Computed values

transition-state theory on HSE06-D3(BJ)//r2SCAN+rVV10 with a CCSD(T) cluster correction gives the etch step (*Si)3Si• + CH3F(g) → (*Si)3SiF + CH3(g) (the dangling bond taking F from CH3F) on H-terminated Si(111) (one H per surface Si atom) (1.15 nm² supercell) (remark: this method missed its lab check on barriers; semilocal DFT tends to lower or remove radicals' barriers) a log base 10 of the number of barrier crossings per second per open site from the gas at 25 °C and 1 Torr of -12.1, a log base 10 of the number of barrier crossings per second per open site from the gas at 250 °C and 1 Torr of -5.0, a log base 10 of the number of barrier crossings per second per open site from the gas at 600 °C and 1 Torr of -0.9 and a log10 k (k in s⁻¹, reaction from the adsorbed state, 25 °C) of -4.8.

transition-state theory on r2SCAN+rVV10 predicts that the etch step (*O)2SiF2 + SF4(g) → (*O)SiF3 + *OSF3 (SF4 breaking the Si-O back bond; once the site has reacted with 1 HF) on α-cristobalite SiO2 cut along the (101) plane and hydroxylated to 4.9 Q³ Si–OH groups per nm² (1.63 nm² supercell) (remark: this method missed its lab check on barriers) has a log base 10 of the number of barrier crossings per second per open site from the gas at 25 °C and 1 Torr of -11.1, a log base 10 of the number of barrier crossings per second per open site from the gas at 250 °C and 1 Torr of -6.5, a log base 10 of the number of barrier crossings per second per open site from the gas at 600 °C and 1 Torr of -3.8, a log10 k (k in s⁻¹, reaction from the adsorbed state, 25 °C) of -8.0, a log10 k (k in s⁻¹, reaction from the adsorbed state, 250 °C) of 0.1 and a log10 k (k in s⁻¹, reaction from the adsorbed state, 600 °C) of 4.4.